DFT results

Within HSE06 hybrid DFT, In4P2AsSb (space group Pm) is found to have a theoretical occupied-unoccupied gap of 0.086 eV.
Within DFT (PBEsol), Mg incorporated on the Ga sublattice (Mg$_{Ga}$) (site 2 of 3) in monoclinic Ga$_3$Al$_4$As$_7$ (space group Cm) (1 in 9) (remark: doubtful: it includes the strain energy of another functional's geometry) is found to have a substitution energy of 0.50 eV.
Within DFT (PBE), Ta2NbN3 (space group R32) is found to have a ΔH$_f$ of -1.15 eV/atom.
orthorhombic TiMoP (space group Pmn2$_1$) was studied in AM05 (remark: doubtful: it includes the strain energy of another functional's geometry), where its ΔH$_f$ equals -0.91 eV/atom.
Within r2SCAN meta-GGA, Au incorporated on the Co sublattice (Au$_{Co}$) (next to 2 Co, 2 Pt and 6 Si) in monoclinic Co$_2$PtPdSi$_4$ (space group Pm) (1 in 8) is found to have a substitution energy of 1.67 eV.
WMoS3Te (space group P3m1) was studied in B3LYP, where its theoretical maximum bandgap in the neighbourhood of the Fermi energy equals 1.460 eV and its theoretical occupied-unoccupied gap equals 1.460 eV.
monoclinic Sb$_3$Al$_3$P$_2$As$_4$ (space group Cm) was studied in DFT (PBEsol) (remark: doubtful: the gap is so narrow that the bands may be inverted), where its directionally averaged hole effective mass (harmonic mean) equals 0.176 m_0.
CsCl-type MgAu was studied in DFT (PBE) (remark: doubtful: it includes the strain energy of another functional's geometry), where its ΔH$_f$ equals -0.60 eV/atom.
Within vdW-DF-cx, sphalerite-type zinc telluride is found to have a VRH shear modulus G of 20.68 GPa, a VRH Young's modulus of 54.38 GPa, a c$_{11}$ of 66.56 GPa, a c$_{12}$ of 40.05 GPa, a c$_{44}$ of 27.87 GPa and a Poisson's ratio (Voigt–Reuss–Hill average) of 0.315. When it is measured, the shear modulus is 23.5 GPa, the Young's modulus is 61.1 GPa, the C11 is 71.3 GPa (300 K), the C12 is 40.7 GPa (300 K), the C44 is 31.2 GPa (300 K) and the Poisson's ratio is 0.3.
A (11$\bar{2}$0) slab of trigonal Sn$_2$SiGe$_3$ (space group P3m1) (6.3 Å film, hydrogen-capped) was studied in DFT (PBEsol), where its electron affinity (EA) equals 3.49 eV.
A (11$\bar{2}$0) slab of CuPt-ordered GaAlAs$_2$ (10.2 Å film) was studied in r2SCAN meta-GGA, where its E$_{vac}$ − E$_{VBM}$ equals 5.43 eV.
Neutral Co on the Pd site (Co$_{Pd}$) in rhombohedral Co$_3$PdSi$_4$ (space group R3) (32-atom cell) was studied in DFT (PBE), where its density of states N(E) averaged over approximately E$_F$ ± 0.4 eV equals 0.338 states/eV per atom.
Within RPBE, an isolated sheet of InGa$_3$S$_4$ (remark: doubtful) is found to have an electron affinity (EA) of 3.91 eV.
Within HSE06 hybrid DFT, a (110) slab of zincblende indium(III) nitride (10.6 Å film) is found to have an electron affinity (EA) of 4.76 eV. As measured, InN (P63mc) has an electron affinity of 5.8 eV (approximate).
Neutral Pb on the Ti site (Pb$_{Ti}$) (site 1 of 2) in tetragonal CaPbTi$_2$O$_6$ (space group P4mm) (40-atom cell, from the pure elements) was studied in DFT (PBEsol), where its E$_f$ equals 8.40 eV.
tetragonal zinc(II) selenide (space group P4/nmm) was studied in HSE06@PBE, where its theoretical lowest direct bandgap equals 2.476 eV. Measurements on ZnSe (zincblende, F-43m) find a band gap of 2.67 eV.